First-principles data

Q: What does r2SCAN meta-GGA give for In12 Ni1 O28 V3 (space group Imm2, no. 44) (remark: the magnetic order is undecided)?
A: The largest atomic magnetic moment is 0.35 μB, the magnetic polarization J is 0.02 T and the E(lowest non-FM order) − E(FM) is 0.0 meV per magnetic atom.

Task: estimate the HSE06 hybrid DFT result for In1 S3 Sc1 (space group Cmc2_1, no. 36).
Answer: calculated lowest direct bandgap 2.78 eV